Simulation summary

| Formula | Space group | Functional | Re(ε) at 633 nm | Absorptive part ε2 of the complex permittivity for 633 nm light |
|---|---|---|---|---|
| intermetallic BaPt3In4 | P4/mmm, tetragonal | r2SCAN meta-GGA | -7.0 | 10 |
| Ba2Ag3Au | Fmmm | r2SCAN meta-GGA | -6.8 | 12 |
| Ca2Pd3Ge4Si | P-4m2 | r2SCAN meta-GGA | -2.3 | 13 |
| calcium bismuth oxide CaBi3O6 | R-3, rhombohedral | r2SCAN meta-GGA | 4.4 | 1.1 |
| YScCu2Si2 | P-3m1 | r2SCAN meta-GGA | -3.9 | 16 |
| intermetallic Sc3NbPt12 | P4/mmm, tetragonal | r2SCAN meta-GGA | 19 | 35 |
| manganese nickel copper nitride MnNi2CuN | P4/mmm, tetragonal | r2SCAN meta-GGA | 0.19 | 21 |
| intermetallic MgIrPdGa | Pmmm, orthorhombic | r2SCAN meta-GGA | -3.4 | 14 |
| ruthenium silicide Ru3Si | P4/mmm, tetragonal | r2SCAN meta-GGA | -10 | 27 |
| palladium phosphide Pd4P | I41/a, tetragonal | r2SCAN meta-GGA | -8.1 | 16 |
| intermetallic La2Am | R-3m, rhombohedral | r2SCAN meta-GGA | -8.3 | 24 |
| actinium gold sulfide Ac4AuS7 | C2/m, monoclinic | r2SCAN+rVV10 | 6.4 | 0.46 |
| nickel gallium boride Ni4GaB | Immm, orthorhombic | r2SCAN meta-GGA | -8.3 | 15 |
| intermetallic Hf3RhIr2Al3 | P-62m, hexagonal | r2SCAN meta-GGA | 10 | 20 |
| intermetallic V3WMn2 | P4/mmm, tetragonal | r2SCAN meta-GGA | 1.6 | 29 |
| barium palladium platinum arsenide BaPdPtAs2 | I4/mmm, tetragonal | r2SCAN meta-GGA | -0.89 | 13 |
| gold scandium nitride AuSc3N2 | P63/mmc, hexagonal | r2SCAN meta-GGA | -2.4 | 10 |
| intermetallic NbAuAl | P-6m2, hexagonal | r2SCAN meta-GGA | 4.6 | 23 |
| Sc3ZrSn2N2 | P3m1 | r2SCAN meta-GGA | 1.9 | 17 |
| intermetallic WIrPt | Imm2, orthorhombic | r2SCAN meta-GGA | 12 | 33 |
| Y8As3PSe3 | R-3m, rhombohedral | r2SCAN+rVV10 | 1.2 | 3.6 |
| intermetallic Ca2Mg5Zn4 | Immm, orthorhombic | r2SCAN meta-GGA | -21 | 16 |
| calcium manganese carbide CaMnC | P4/nmm, tetragonal | r2SCAN+rVV10 | -3.9 | 10 |
| intermetallic ZrPtAuZn | F-43m, cubic | r2SCAN meta-GGA | -1.6 | 7.8 |